DFT results

* Mg2InH (space group P4/nmm): DFT (r2SCAN) bulk modulus B0 48 GPa
* HfBi (space group P4/nmm): DFT (r2SCAN) bulk modulus B0 34 GPa
* MoO3 (space group C2): r²SCAN+U bulk modulus B0 31 GPa
* ordered Ta1.5Nb1.5Sn (space group Pmm2): DFT (r2SCAN) bulk modulus B0 182 GPa
* ScNb2N3 (space group R-3m): DFT (r2SCAN) bulk modulus B0 297 GPa
* Tc5Si3 (space group I4/mcm): DFT-PBEsol bulk modulus B0 283 GPa
* PbSn2O6 (space group P321): DFT (r2SCAN) bulk modulus B0 169 GPa
* K2Ba3Ta2W2O15 (space group P-3m1): DFT (r2SCAN) bulk modulus B0 131 GPa